With DFT (r2SCAN), we obtain for alpha-GaAsO4 (space group P3121) a lattice thermal conductivity along a at 300 K by the Boltzmann equation in r2SCAN of 3.30 W/(m K), a lattice thermal conductivity along b at 300 K by the Boltzmann equation in r2SCAN of 3.30 W/(m K), a lattice thermal conductivity along c at 300 K by the Boltzmann equation in r2SCAN of 5.79 W/(m K), a free path beyond which half of the heat is carried at 300 K by the Boltzmann equation in r2SCAN of 33.4 nm, a mean lattice thermal conductivity with one isotope of each element at 300 K by the Boltzmann equation in r2SCAN of 4.14 W/(m K) and a share of the heat-carrying phonons' scattering that is by four-phonon collisions at 300 K by the Boltzmann equation in r2SCAN of 28.0 %.
Calculations on Al2SiS (space group I-42d) with DFT (r2SCAN) yield a lattice thermal conductivity along a at 300 K by the Boltzmann equation in r2SCAN of 24.14 W/(m K), a lattice thermal conductivity along b at 300 K by the Boltzmann equation in r2SCAN of 24.14 W/(m K), a lattice thermal conductivity along c at 300 K by the Boltzmann equation in r2SCAN of 23.68 W/(m K), a free path beyond which half of the heat is carried at 300 K by the Boltzmann equation in r2SCAN of 109.3 nm, a mean lattice thermal conductivity with one isotope of each element at 300 K by the Boltzmann equation in r2SCAN of 24.16 W/(m K) and a share of the heat-carrying phonons' scattering that is by four-phonon collisions at 300 K by the Boltzmann equation in r2SCAN of 7.8 %.
With DFT (r2SCAN), we obtain for MgZn7O8 (space group Cm) a lattice thermal conductivity along a at 300 K by the Boltzmann equation in r2SCAN of 28.10 W/(m K), a lattice thermal conductivity along b at 300 K by the Boltzmann equation in r2SCAN of 26.10 W/(m K), a lattice thermal conductivity along c at 300 K by the Boltzmann equation in r2SCAN of 28.24 W/(m K), a free path beyond which half of the heat is carried at 300 K by the Boltzmann equation in r2SCAN of 155.6 nm, a mean lattice thermal conductivity with one isotope of each element at 300 K by the Boltzmann equation in r2SCAN of 29.25 W/(m K) and a share of the heat-carrying phonons' scattering that is by four-phonon collisions at 300 K by the Boltzmann equation in r2SCAN of 9.4 %.
Calculations on Mg2HgCdS4 (space group I-42m) with DFT (r2SCAN) yield a lattice thermal conductivity along a at 300 K by the Boltzmann equation in r2SCAN of 4.74 W/(m K), a lattice thermal conductivity along b at 300 K by the Boltzmann equation in r2SCAN of 4.74 W/(m K), a lattice thermal conductivity along c at 300 K by the Boltzmann equation in r2SCAN of 2.11 W/(m K), a free path beyond which half of the heat is carried at 300 K by the Boltzmann equation in r2SCAN of 16.4 nm, a mean lattice thermal conductivity with one isotope of each element at 300 K by the Boltzmann equation in r2SCAN of 3.93 W/(m K) and a share of the heat-carrying phonons' scattering that is by four-phonon collisions at 300 K by the Boltzmann equation in r2SCAN of 24.0 %.
Calculations on Al2BiAs (space group I-42d) with r2SCAN+rVV10 yield a lattice thermal conductivity along a at 300 K by the Boltzmann equation in r2SCAN of 20.35 W/(m K), a lattice thermal conductivity along b at 300 K by the Boltzmann equation in r2SCAN of 20.35 W/(m K), a lattice thermal conductivity along c at 300 K by the Boltzmann equation in r2SCAN of 17.18 W/(m K), a free path beyond which half of the heat is carried at 300 K by the Boltzmann equation in r2SCAN of 350.9 nm, a mean lattice thermal conductivity with one isotope of each element at 300 K by the Boltzmann equation in r2SCAN of 19.30 W/(m K) and a share of the heat-carrying phonons' scattering that is by four-phonon collisions at 300 K by the Boltzmann equation in r2SCAN of 10.7 %.
With DFT (r2SCAN), we obtain for LuSnSbO6 (space group P312) a lattice thermal conductivity along a at 300 K by the Boltzmann equation in r2SCAN of 15.34 W/(m K), a lattice thermal conductivity along b at 300 K by the Boltzmann equation in r2SCAN of 15.34 W/(m K), a lattice thermal conductivity along c at 300 K by the Boltzmann equation in r2SCAN of 12.85 W/(m K), a free path beyond which half of the heat is carried at 300 K by the Boltzmann equation in r2SCAN of 77.2 nm, a mean lattice thermal conductivity with one isotope of each element at 300 K by the Boltzmann equation in r2SCAN of 14.64 W/(m K) and a share of the heat-carrying phonons' scattering that is by four-phonon collisions at 300 K by the Boltzmann equation in r2SCAN of 3.3 %.
Calculations on CaAl2O4 (space group P21/m) with DFT (r2SCAN) yield a lattice thermal conductivity along a at 300 K by the Boltzmann equation in r2SCAN of 21.61 W/(m K), a lattice thermal conductivity along b at 300 K by the Boltzmann equation in r2SCAN of 16.26 W/(m K), a lattice thermal conductivity along c at 300 K by the Boltzmann equation in r2SCAN of 12.48 W/(m K), a free path beyond which half of the heat is carried at 300 K by the Boltzmann equation in r2SCAN of 40.7 nm, a mean lattice thermal conductivity with one isotope of each element at 300 K by the Boltzmann equation in r2SCAN of 16.82 W/(m K) and a share of the heat-carrying phonons' scattering that is by four-phonon collisions at 300 K by the Boltzmann equation in r2SCAN of 3.5 %.
Calculations on Gd3SbO7 (space group Cmcm) with DFT (r2SCAN) (remark: without scattering by spins) yield a lattice thermal conductivity along a at 300 K by the Boltzmann equation in r2SCAN of 1.70 W/(m K), a lattice thermal conductivity along b at 300 K by the Boltzmann equation in r2SCAN of 1.54 W/(m K), a lattice thermal conductivity along c at 300 K by the Boltzmann equation in r2SCAN of 2.26 W/(m K), a mean lattice thermal conductivity with one isotope of each element at 300 K by the Boltzmann equation in r2SCAN of 1.84 W/(m K) and a lattice thermal conductivity in its best direction at 300 K by the Boltzmann equation in r2SCAN of 2.26 W/(m K).
Calculations on Gd3YO6 (space group R-3) with DFT (r2SCAN) (remark: without scattering by spins) yield a lattice thermal conductivity along a at 300 K by the Boltzmann equation in r2SCAN of 10.44 W/(m K), a lattice thermal conductivity along b at 300 K by the Boltzmann equation in r2SCAN of 10.44 W/(m K), a lattice thermal conductivity along c at 300 K by the Boltzmann equation in r2SCAN of 9.52 W/(m K), a mean lattice thermal conductivity with one isotope of each element at 300 K by the Boltzmann equation in r2SCAN of 10.19 W/(m K) and a lattice thermal conductivity in its best direction at 300 K by the Boltzmann equation in r2SCAN of 10.44 W/(m K).
Calculations on La3InO6 (space group Cmc21) with DFT (r2SCAN) yield a lattice thermal conductivity along a at 300 K by the Boltzmann equation in r2SCAN of 3.00 W/(m K), a lattice thermal conductivity along b at 300 K by the Boltzmann equation in r2SCAN of 2.64 W/(m K), a lattice thermal conductivity along c at 300 K by the Boltzmann equation in r2SCAN of 3.87 W/(m K), a free path beyond which half of the heat is carried at 300 K by the Boltzmann equation in r2SCAN of 43.6 nm, a mean lattice thermal conductivity with one isotope of each element at 300 K by the Boltzmann equation in r2SCAN of 3.17 W/(m K) and a share of the heat-carrying phonons' scattering that is by four-phonon collisions at 300 K by the Boltzmann equation in r2SCAN of 6.8 %.
Calculations on RbAuS3 (space group C2/c) with r2SCAN+rVV10 yield a lattice thermal conductivity along a at 300 K by the Boltzmann equation in r2SCAN of 0.93 W/(m K), a lattice thermal conductivity along b at 300 K by the Boltzmann equation in r2SCAN of 0.34 W/(m K), a lattice thermal conductivity along c at 300 K by the Boltzmann equation in r2SCAN of 0.60 W/(m K), a free path beyond which half of the heat is carried at 300 K by the Boltzmann equation in r2SCAN of 2.9 nm, a mean lattice thermal conductivity with one isotope of each element at 300 K by the Boltzmann equation in r2SCAN of 0.58 W/(m K) and a share of the heat-carrying phonons' scattering that is by four-phonon collisions at 300 K by the Boltzmann equation in r2SCAN of 28.8 %.
Calculations on AgCd2GaSe2S2 (space group Cm) with r2SCAN+rVV10 yield a lattice thermal conductivity along a at 300 K by the Boltzmann equation in r2SCAN of 0.78 W/(m K), a lattice thermal conductivity along b at 300 K by the Boltzmann equation in r2SCAN of 1.19 W/(m K), a lattice thermal conductivity along c at 300 K by the Boltzmann equation in r2SCAN of 0.91 W/(m K), a free path beyond which half of the heat is carried at 300 K by the Boltzmann equation in r2SCAN of 9.6 nm, a mean lattice thermal conductivity with one isotope of each element at 300 K by the Boltzmann equation in r2SCAN of 0.97 W/(m K) and a share of the heat-carrying phonons' scattering that is by four-phonon collisions at 300 K by the Boltzmann equation in r2SCAN of 31.8 %.
Calculations on Zn5Te4Se (space group R3m) with DFT (r2SCAN) yield a lattice thermal conductivity along a at 300 K by the Boltzmann equation in r2SCAN of 10.31 W/(m K), a lattice thermal conductivity along b at 300 K by the Boltzmann equation in r2SCAN of 10.31 W/(m K), a lattice thermal conductivity along c at 300 K by the Boltzmann equation in r2SCAN of 9.43 W/(m K), a free path beyond which half of the heat is carried at 300 K by the Boltzmann equation in r2SCAN of 147.4 nm, a mean lattice thermal conductivity with one isotope of each element at 300 K by the Boltzmann equation in r2SCAN of 10.31 W/(m K) and a share of the heat-carrying phonons' scattering that is by four-phonon collisions at 300 K by the Boltzmann equation in r2SCAN of 16.0 %.
With DFT (r2SCAN), we obtain for CaTi(BO3)2 (space group R-3) a lattice thermal conductivity along a at 300 K by the Boltzmann equation in r2SCAN of 10.33 W/(m K), a lattice thermal conductivity along b at 300 K by the Boltzmann equation in r2SCAN of 10.33 W/(m K), a lattice thermal conductivity along c at 300 K by the Boltzmann equation in r2SCAN of 6.15 W/(m K), a free path beyond which half of the heat is carried at 300 K by the Boltzmann equation in r2SCAN of 22.5 nm, a mean lattice thermal conductivity with one isotope of each element at 300 K by the Boltzmann equation in r2SCAN of 9.06 W/(m K) and a share of the heat-carrying phonons' scattering that is by four-phonon collisions at 300 K by the Boltzmann equation in r2SCAN of 4.7 %.
With DFT (r2SCAN), we obtain for Ga2GeO5 (space group Pnnm) a lattice thermal conductivity along a at 300 K by the Boltzmann equation in r2SCAN of 2.51 W/(m K), a lattice thermal conductivity along b at 300 K by the Boltzmann equation in r2SCAN of 3.41 W/(m K), a lattice thermal conductivity along c at 300 K by the Boltzmann equation in r2SCAN of 3.64 W/(m K), a free path beyond which half of the heat is carried at 300 K by the Boltzmann equation in r2SCAN of 12.3 nm, a mean lattice thermal conductivity with one isotope of each element at 300 K by the Boltzmann equation in r2SCAN of 3.23 W/(m K) and a share of the heat-carrying phonons' scattering that is by four-phonon collisions at 300 K by the Boltzmann equation in r2SCAN of 18.0 %.
With DFT (r2SCAN), we obtain for K2Zn3SiAs4 (space group C222) a lattice thermal conductivity along a at 300 K by the Boltzmann equation in r2SCAN of 1.79 W/(m K), a lattice thermal conductivity along b at 300 K by the Boltzmann equation in r2SCAN of 0.61 W/(m K), a lattice thermal conductivity along c at 300 K by the Boltzmann equation in r2SCAN of 1.72 W/(m K), a free path beyond which half of the heat is carried at 300 K by the Boltzmann equation in r2SCAN of 11.4 nm, a mean lattice thermal conductivity with one isotope of each element at 300 K by the Boltzmann equation in r2SCAN of 1.38 W/(m K) and a share of the heat-carrying phonons' scattering that is by four-phonon collisions at 300 K by the Boltzmann equation in r2SCAN of 12.2 %.
Calculations on half-Heusler LiAlSi with DFT (r2SCAN) yield a lattice thermal conductivity along a at 300 K by the Boltzmann equation in r2SCAN of 21.00 W/(m K), a lattice thermal conductivity along b at 300 K by the Boltzmann equation in r2SCAN of 21.00 W/(m K), a lattice thermal conductivity along c at 300 K by the Boltzmann equation in r2SCAN of 21.00 W/(m K), a free path beyond which half of the heat is carried at 300 K by the Boltzmann equation in r2SCAN of 37.5 nm, a mean lattice thermal conductivity with one isotope of each element at 300 K by the Boltzmann equation in r2SCAN of 21.60 W/(m K) and a share of the heat-carrying phonons' scattering that is by four-phonon collisions at 300 K by the Boltzmann equation in r2SCAN of 5.2 %.
With DFT (r2SCAN), we obtain for CuPt-ordered InGaP2 (space group R3m) a lattice thermal conductivity along a at 300 K by the Boltzmann equation in r2SCAN of 45.95 W/(m K), a lattice thermal conductivity along b at 300 K by the Boltzmann equation in r2SCAN of 45.95 W/(m K), a lattice thermal conductivity along c at 300 K by the Boltzmann equation in r2SCAN of 42.46 W/(m K), a free path beyond which half of the heat is carried at 300 K by the Boltzmann equation in r2SCAN of 333.8 nm, a mean lattice thermal conductivity with one isotope of each element at 300 K by the Boltzmann equation in r2SCAN of 45.98 W/(m K) and a share of the heat-carrying phonons' scattering that is by four-phonon collisions at 300 K by the Boltzmann equation in r2SCAN of 20.0 %.
With DFT (r2SCAN), we obtain for ZnInGaO4 (space group R3m) a lattice thermal conductivity along a at 300 K by the Boltzmann equation in r2SCAN of 25.26 W/(m K), a lattice thermal conductivity along b at 300 K by the Boltzmann equation in r2SCAN of 25.26 W/(m K), a lattice thermal conductivity along c at 300 K by the Boltzmann equation in r2SCAN of 16.72 W/(m K), a free path beyond which half of the heat is carried at 300 K by the Boltzmann equation in r2SCAN of 132.1 nm, a mean lattice thermal conductivity with one isotope of each element at 300 K by the Boltzmann equation in r2SCAN of 22.90 W/(m K) and a share of the heat-carrying phonons' scattering that is by four-phonon collisions at 300 K by the Boltzmann equation in r2SCAN of 5.7 %.
With DFT (r2SCAN), we obtain for CrTaO4 (space group I41md) (remark: without scattering by spins) a lattice thermal conductivity along a at 300 K by the Boltzmann equation in r2SCAN of 14.69 W/(m K), a lattice thermal conductivity along b at 300 K by the Boltzmann equation in r2SCAN of 14.69 W/(m K), a lattice thermal conductivity along c at 300 K by the Boltzmann equation in r2SCAN of 16.88 W/(m K), a mean lattice thermal conductivity with one isotope of each element at 300 K by the Boltzmann equation in r2SCAN of 15.46 W/(m K) and a lattice thermal conductivity in r2SCAN at 300 K in the best direction of 16.88 W/(m K).
With DFT (r2SCAN), we obtain for double perovskite LiPr2OsO6 (remark: without scattering by spins) a lattice thermal conductivity along a at 300 K by the Boltzmann equation in r2SCAN of 3.77 W/(m K), a lattice thermal conductivity along b at 300 K by the Boltzmann equation in r2SCAN of 2.81 W/(m K), a lattice thermal conductivity along c at 300 K by the Boltzmann equation in r2SCAN of 4.07 W/(m K), a mean lattice thermal conductivity with one isotope of each element at 300 K by the Boltzmann equation in r2SCAN of 3.70 W/(m K) and a lattice thermal conductivity in its best direction at 300 K by the Boltzmann equation in r2SCAN of 4.55 W/(m K).
With DFT (r2SCAN), we obtain for Sr2TeF2 (space group I4/mmm) a lattice thermal conductivity along a at 300 K by the Boltzmann equation in r2SCAN of 4.52 W/(m K), a lattice thermal conductivity along b at 300 K by the Boltzmann equation in r2SCAN of 4.52 W/(m K), a lattice thermal conductivity along c at 300 K by the Boltzmann equation in r2SCAN of 2.94 W/(m K), a free path beyond which half of the heat is carried at 300 K by the Boltzmann equation in r2SCAN of 14.2 nm, a mean lattice thermal conductivity with one isotope of each element at 300 K by the Boltzmann equation in r2SCAN of 4.04 W/(m K) and a share of the heat-carrying phonons' scattering that is by four-phonon collisions at 300 K by the Boltzmann equation in r2SCAN of 10.5 %.
With DFT (r2SCAN), we obtain for Sc2UO6 (space group P42/mnm) a lattice thermal conductivity along a at 300 K by the Boltzmann equation in r2SCAN of 9.02 W/(m K), a lattice thermal conductivity along b at 300 K by the Boltzmann equation in r2SCAN of 9.02 W/(m K), a lattice thermal conductivity along c at 300 K by the Boltzmann equation in r2SCAN of 8.50 W/(m K), a free path beyond which half of the heat is carried at 300 K by the Boltzmann equation in r2SCAN of 33.6 nm, a mean lattice thermal conductivity with one isotope of each element at 300 K by the Boltzmann equation in r2SCAN of 8.87 W/(m K) and a share of the heat-carrying phonons' scattering that is by four-phonon collisions at 300 K by the Boltzmann equation in r2SCAN of 4.2 %.
Calculations on stannite Cu2CdSiTe4 (space group I-42m) with r2SCAN+rVV10 yield a lattice thermal conductivity along a at 300 K by the Boltzmann equation in r2SCAN of 5.44 W/(m K), a lattice thermal conductivity along b at 300 K by the Boltzmann equation in r2SCAN of 5.44 W/(m K), a lattice thermal conductivity along c at 300 K by the Boltzmann equation in r2SCAN of 4.27 W/(m K), a free path beyond which half of the heat is carried at 300 K by the Boltzmann equation in r2SCAN of 124.1 nm, a mean lattice thermal conductivity with one isotope of each element at 300 K by the Boltzmann equation in r2SCAN of 5.13 W/(m K) and a share of the heat-carrying phonons' scattering that is by four-phonon collisions at 300 K by the Boltzmann equation in r2SCAN of 17.5 %.
Calculations on VSCl (space group C2/m) with r2SCAN+rVV10 (remark: without scattering by spins) yield a lattice thermal conductivity along a at 300 K by the Boltzmann equation in r2SCAN of 1.99 W/(m K), a lattice thermal conductivity along b at 300 K by the Boltzmann equation in r2SCAN of 23.71 W/(m K), a lattice thermal conductivity along c at 300 K by the Boltzmann equation in r2SCAN of 14.08 W/(m K), a mean lattice thermal conductivity with one isotope of each element at 300 K by the Boltzmann equation in r2SCAN of 13.32 W/(m K) and a lattice thermal conductivity in its best direction at 300 K by the Boltzmann equation in r2SCAN of 23.71 W/(m K).
With r2SCAN+rVV10, we obtain for MgGaAlSe4 (space group I-4) a lattice thermal conductivity along a at 300 K by the Boltzmann equation in r2SCAN of 6.75 W/(m K), a lattice thermal conductivity along b at 300 K by the Boltzmann equation in r2SCAN of 6.75 W/(m K), a lattice thermal conductivity along c at 300 K by the Boltzmann equation in r2SCAN of 9.36 W/(m K), a free path beyond which half of the heat is carried at 300 K by the Boltzmann equation in r2SCAN of 88.6 nm, a mean lattice thermal conductivity with one isotope of each element at 300 K by the Boltzmann equation in r2SCAN of 7.86 W/(m K) and a share of the heat-carrying phonons' scattering that is by four-phonon collisions at 300 K by the Boltzmann equation in r2SCAN of 7.0 %.
With DFT (r2SCAN), we obtain for Li2CaGeO4 (space group I-42m) a lattice thermal conductivity along a at 300 K by the Boltzmann equation in r2SCAN of 8.68 W/(m K), a lattice thermal conductivity along b at 300 K by the Boltzmann equation in r2SCAN of 8.68 W/(m K), a lattice thermal conductivity along c at 300 K by the Boltzmann equation in r2SCAN of 5.65 W/(m K), a free path beyond which half of the heat is carried at 300 K by the Boltzmann equation in r2SCAN of 21.9 nm, a mean lattice thermal conductivity with one isotope of each element at 300 K by the Boltzmann equation in r2SCAN of 7.83 W/(m K) and a share of the heat-carrying phonons' scattering that is by four-phonon collisions at 300 K by the Boltzmann equation in r2SCAN of 13.0 %.
With DFT (r2SCAN), we obtain for Al2Se2S (space group Imm2) a lattice thermal conductivity along a at 300 K by the Boltzmann equation in r2SCAN of 20.16 W/(m K), a lattice thermal conductivity along b at 300 K by the Boltzmann equation in r2SCAN of 10.24 W/(m K), a lattice thermal conductivity along c at 300 K by the Boltzmann equation in r2SCAN of 8.88 W/(m K), a free path beyond which half of the heat is carried at 300 K by the Boltzmann equation in r2SCAN of 78.2 nm, a mean lattice thermal conductivity with one isotope of each element at 300 K by the Boltzmann equation in r2SCAN of 13.68 W/(m K) and a share of the heat-carrying phonons' scattering that is by four-phonon collisions at 300 K by the Boltzmann equation in r2SCAN of 11.3 %.
With DFT (r2SCAN), we obtain for BeCdGe2As4 (space group I-4) a lattice thermal conductivity along a at 300 K by the Boltzmann equation in r2SCAN of 15.33 W/(m K), a lattice thermal conductivity along b at 300 K by the Boltzmann equation in r2SCAN of 15.33 W/(m K), a lattice thermal conductivity along c at 300 K by the Boltzmann equation in r2SCAN of 12.16 W/(m K), a free path beyond which half of the heat is carried at 300 K by the Boltzmann equation in r2SCAN of 289.5 nm, a mean lattice thermal conductivity with one isotope of each element at 300 K by the Boltzmann equation in r2SCAN of 14.83 W/(m K) and a share of the heat-carrying phonons' scattering that is by four-phonon collisions at 300 K by the Boltzmann equation in r2SCAN of 9.4 %.
Calculations on Rb2SnAs2 (space group Ibam) with r2SCAN+rVV10 yield a lattice thermal conductivity along a at 300 K by the Boltzmann equation in r2SCAN of 0.66 W/(m K), a lattice thermal conductivity along b at 300 K by the Boltzmann equation in r2SCAN of 0.58 W/(m K), a lattice thermal conductivity along c at 300 K by the Boltzmann equation in r2SCAN of 1.36 W/(m K), a free path beyond which half of the heat is carried at 300 K by the Boltzmann equation in r2SCAN of 8.8 nm, a mean lattice thermal conductivity with one isotope of each element at 300 K by the Boltzmann equation in r2SCAN of 0.87 W/(m K) and a share of the heat-carrying phonons' scattering that is by four-phonon collisions at 300 K by the Boltzmann equation in r2SCAN of 15.0 %.
Calculations on Rb3AlO3 (space group C2/m) with DFT (r2SCAN) yield a lattice thermal conductivity along a at 300 K by the Boltzmann equation in r2SCAN of 1.20 W/(m K), a lattice thermal conductivity along b at 300 K by the Boltzmann equation in r2SCAN of 0.82 W/(m K), a lattice thermal conductivity along c at 300 K by the Boltzmann equation in r2SCAN of 0.98 W/(m K), a free path beyond which half of the heat is carried at 300 K by the Boltzmann equation in r2SCAN of 4.6 nm, a mean lattice thermal conductivity with one isotope of each element at 300 K by the Boltzmann equation in r2SCAN of 1.04 W/(m K) and a share of the heat-carrying phonons' scattering that is by four-phonon collisions at 300 K by the Boltzmann equation in r2SCAN of 18.0 %.
Calculations on Ca2Si5N8 (space group Cc) with DFT (r2SCAN) yield a lattice thermal conductivity along a at 300 K by the Boltzmann equation in r2SCAN of 7.00 W/(m K), a lattice thermal conductivity along b at 300 K by the Boltzmann equation in r2SCAN of 4.45 W/(m K), a lattice thermal conductivity along c at 300 K by the Boltzmann equation in r2SCAN of 7.51 W/(m K), a free path beyond which half of the heat is carried at 300 K by the Boltzmann equation in r2SCAN of 69.1 nm, a mean lattice thermal conductivity with one isotope of each element at 300 K by the Boltzmann equation in r2SCAN of 6.30 W/(m K) and a share of the heat-carrying phonons' scattering that is by four-phonon collisions at 300 K by the Boltzmann equation in r2SCAN of 8.2 %.